Calculated properties

Q: What does r2SCAN+rVV10 give for KEuBr3 in Cmcm, orthorhombic?
A: The valence band edge splitting ΔEv between spin channels is 3.64 eV and the CBM offset between the two spin channels is 0.53 eV.